Computed values

formula & case & theory & remark & result \\
\hline
attack of H$_{2}$O$_{2}$ on the oxidized titanium nitride surface model Ti(OH)$_{3}$-NHTi(OH)$_{3}$ in water that cleaves Ti–N and leaves O–O intact & with 3 extra explicit water molecules and 1 M etchant, route where the new group first attaches to the metal & LC-ωPBE-D3(BJ)/SMD//B3LYP-D4 & this method missed its lab check; the metal has fewer neighbors than in many solids, so may react far more easily than its film; the metal may hold too few waters; ωB97M-V's barriers on metals are below measured ones; forms with a further bridge, which can be much lower, were left out & effective activation Gibbs energy at 25 °C (maximum rise above the lowest preceding minimum, reactants included) 35.6 kJ mol⁻¹; decadic logarithm of the Eyring–Polanyi rate per bond in s⁻¹ at 25 °C with etchant at 1 mol dm⁻³ 6.6 \\
aqueous Si–N bond cleavage in Si(NH$_{2}$)F$_{2}$-N(SiH$_{3}$)$_{2}$ (Si3N4 cluster model) by H2O with the assistance of NH$_{3}$ & 3 extra explicit H2O, [etchant] = 1 M, associative pathway & ωB97M-V/C-PCM//B3LYP-D4 & this method missed its lab check; ωB97M-V's Si-N barriers are far below those from measured etch rates & effective activation Gibbs energy at 25 °C (maximum rise above the lowest preceding minimum, reactants included) 40.8 kJ mol⁻¹; decadic logarithm of the Eyring–Polanyi rate per bond in s⁻¹ at 25 °C with etchant at 1 mol dm⁻³ 5.6 \\
the aqueous cleavage of the Si-C bond of Si(OH)F2-CH2SiH3 (a cluster model of SiC or SiCO) by NH2O⁻ & 3 further explicit waters, etchant at 1 mol/L, associative path & ωB97M-V/SMD//B3LYP-D4 & this method missed its lab check & activation free energy at 25 °C (largest rise from the reactants or any earlier minimum, on or off the pathway) 118.4 kJ mol⁻¹; decadic logarithm of the Eyring–Polanyi rate per bond in s⁻¹ at 25 °C with etchant at 1 mol dm⁻³ -8.0; base-10 logarithm of the second-order rate constant per bond in L/(mol·s) from the Eyring equation at 25 °C and infinite dilution 0.1 \\
the aqueous cleavage of the Si-O bond of Si(OH)3-OGa(OH)2(H2O) (a cluster model of a silicate of Ga) by HF & 3 further explicit waters, etchant at 1 mol/L, an alternative to the lowest path found, associative path & ωB97M-V/SMD//B3LYP-D4 & this method missed its lab check; the metal has fewer neighbors than in many solids, so may react far more easily than its film; the metal may hold too few waters; forms with a further bridge, which can be much lower, were left out & effective activation Gibbs energy at 25 °C (maximum rise above the lowest preceding minimum, reactants included) 58.9 kJ mol⁻¹ \\
Si-Si bond cleavage in Si(OH)$_{3}$-SiH$_{2}$F (a cluster model of silicon) by F⁻ in aqueous solution & 3 extra explicit H2O, [etchant] = 1 M, associative pathway & ωB97M-V/SMD//B3LYP-D4 & this method missed its lab check & effective activation Gibbs energy at 25 °C (maximum rise above the lowest preceding minimum, reactants included) 43.9 kJ mol⁻¹; decadic logarithm of the Eyring–Polanyi rate per bond in s⁻¹ at 25 °C with etchant at 1 mol dm⁻³ 5.1; base-10 logarithm of the second-order rate constant per bond in L/(mol·s) from the Eyring equation at 25 °C and infinite dilution 5.1 \\
H$_{3}$PO$_{4}$ attack on a Sn(OH)$_{3}$-OSn(OH)$_{3}$ cluster representing SnO$_{2}$ with Sn–O bond rupture in aqueous medium & 2 additional explicit water molecules, 1 M etchant, alternative to the lowest pathway found, incoming group binds to the metal first & LC-ωPBE-D3(BJ)/SMD//B3LYP-D4 & this method missed its lab check; the metal has fewer neighbors than in many solids, so may react far more easily than its film; the metal may hold too few waters; ωB97M-V's barriers on metals are below measured ones; forms with a further bridge, which can be much lower, were left out & effective activation Gibbs energy at 25 °C (maximum rise above the lowest preceding minimum, reactants included) 56.4 kJ mol⁻¹ \\
the aqueous cleavage of the In-N bond of InF2(H2O)-NHIn(OH)2(H2O) (a cluster model of InN) by HF with H3O⁺ & 3 further explicit waters, etchant at 1 mol/L, its parts already together, a path on which the metal first binds the new group & r²SCAN-D4/SMD//B3LYP-D4 & this method missed its lab check; the metal has fewer neighbors than in many solids, so may react far more easily than its film; the metal may hold too few waters; ωB97M-V's barriers on metals are below measured ones; forms with a further bridge, which can be much lower, were left out & effective activation Gibbs energy at 25 °C (maximum rise above the lowest preceding minimum, reactants included) 77.9 kJ mol⁻¹; log10(k$_{Eyring}$/s⁻¹) per bond at 25 °C with 1 mol/L pre-associated etchant -0.9 \\
Si–O bond hydrolysis of Si(OH)$_{3}$-OH in water & neat H₂O, 6 added explicit H₂O, associative route other than the lowest-lying one located & LC-ωPBE-D3(BJ)/SMD//B3LYP-D4 & this method missed its lab check & effective activation Gibbs energy at 25 °C (maximum rise above the lowest preceding minimum, reactants included) 79.1 kJ mol⁻¹ \\
aqueous cleavage of the Hf-N bond of Hf(NH2)3-NHHf(NH2)3 (a cluster model of a nitrogen-rich nitride of Hf) by F⁻ & 3 additional explicit water molecules, 1 M etchant, alternative to the lowest pathway found, incoming group binds to the metal first & ωB97M-V/C-PCM//B3LYP-D4 & this method missed its lab check; rough, as a constrained structure stands in for a saddle; the metal has fewer neighbors than in many solids, so may react far more easily than its film; the metal may hold too few waters; ωB97M-V's barriers on metals are below measured ones; forms with a further bridge, which can be much lower, were left out & effective activation Gibbs energy at 25 °C (maximum rise above the lowest preceding minimum, reactants included) 91.9 kJ mol⁻¹ \\
H$_{2}$SO$_{5}$-induced oxidation in water of the Ge–Si linkage in a Ge(SiH$_{3}$)$_{2}$(OH)–SiH$_{3}$ cluster representing SiGe & 3 extra explicit H2O, preassociated etchant at 1 mol/L, concerted oxidation & PBE0-D3(BJ)/SMD//B3LYP-D4 & this method missed its lab check; ωB97M-V's barriers for Ge and SiGe are far above those from measured etch rates & effective activation Gibbs energy at 25 °C (maximum rise above the lowest preceding minimum, reactants included) 67.5 kJ mol⁻¹; log10(k$_{Eyring}$/s⁻¹) per bond at 25 °C with 1 mol/L pre-associated etchant 1.0 \\
the aqueous cleavage of the Mo-O bond of MoO2(OH)-OMoO2OH (a cluster model of MoO3) by F⁻ & 2 further explicit waters, etchant at 1 mol/L, an alternative to the lowest path found, a path on which the metal first binds the new group & ωB97M-V/C-PCM//B3LYP-D4 & this method missed its lab check; the metal has fewer neighbors than in many solids, so may react far more easily than its film; the metal may hold too few waters; ωB97M-V's barriers on metals are below measured ones; forms with a further bridge, which can be much lower, were left out & effective activation Gibbs energy at 25 °C (maximum rise above the lowest preceding minimum, reactants included) 54.9 kJ mol⁻¹ \\
scission of the Si-O bond of Si(CH$_{2}$CH$_{2}$CF$_{3}$)(CH$_{3}$)$_{2}$-OSiH$_{3}$ by water in aqueous medium, with Si(CH$_{2}$CH$_{2}$CF$_{3}$)(CH$_{3}$)$_{2}$-OSiH$_{3}$ a cluster model of a silylated oxide or low-k film & +3 explicit H2O, pure H2O, direct, no adduct, not the lowest path found & ωB97M-V/C-PCM//B3LYP-D4 & this method missed its lab check & effective activation Gibbs energy at 25 °C (maximum rise above the lowest preceding minimum, reactants included) 159.3 kJ mol⁻¹ \\